Task: estimate the r2SCAN result for yttrium oxide fluoride (YOF) (space group Pnma).
Answer: isochoric specific heat at 298 K 0.499 J/(g K)

Q: What does r2SCAN+rVV10 give for cesium diiodobromide (CsI2Br) (space group Pnma)?
A: The isochoric specific heat at 298 K is 0.211 J/(g K).

Q: What does r2SCAN+rVV10 give for NbSbF10 (space group P-1)?
A: The isochoric specific heat at 298 K is 0.590 J/(g K).

Q: What does r2SCAN give for disilicon dinitride oxide (Si2ON2) (space group Cmc21)?
A: The isochoric specific heat at 298 K is 0.673 J/(g K).

Task: estimate the r2SCAN result for FeMo3S4 (space group P-1).
Answer: isochoric specific heat at 298 K 0.371 J/(g K)

Task: estimate the r2SCAN+U result for SrMoF7 (space group P21).
Answer: isochoric specific heat at 298 K 0.586 J/(g K)

Q: What does r2SCAN give for Sr3Ga3Ge2NbO14 (space group P321)?
A: The isochoric specific heat at 298 K is 0.466 J/(g K).

Q: What does r2SCAN+rVV10 give for copper(II) hexafluoroarsenate (Cu(AsF6)2) (space group P-1)?
A: The isochoric specific heat at 298 K is 0.654 J/(g K).

Q: What does r2SCAN+rVV10 give for AgAl5Se8 (space group P-42m)?
A: The isochoric specific heat at 298 K is 0.361 J/(g K).

Task: estimate the r2SCAN result for Ca2BiSbO6 (space group R3).
Answer: isochoric specific heat at 298 K 0.400 J/(g K)

Q: What does r2SCAN give for B3AsO6 (space group C2)?
A: The isochoric specific heat at 298 K is 0.675 J/(g K).

Task: estimate the r2SCAN+U result for BaVSi2O7 (space group Cmcm).
Answer: isochoric specific heat at 298 K 0.520 J/(g K)

Task: estimate the r2SCAN result for CaMg3O4 (space group Cmmm).
Answer: isochoric specific heat at 298 K 0.874 J/(g K)

Task: estimate the r2SCAN+rVV10 result for ZnGaAlTeSe3 (space group P1).
Answer: isochoric specific heat at 298 K 0.309 J/(g K)

Q: What does r2SCAN give for barium vanadate chloride (Ba5V3O12Cl) (space group P63/m)?
A: The isochoric specific heat at 298 K is 0.389 J/(g K).

Task: estimate the r2SCAN result for CuBeGaSe3 (space group Cm).
Answer: isochoric specific heat at 298 K 0.356 J/(g K)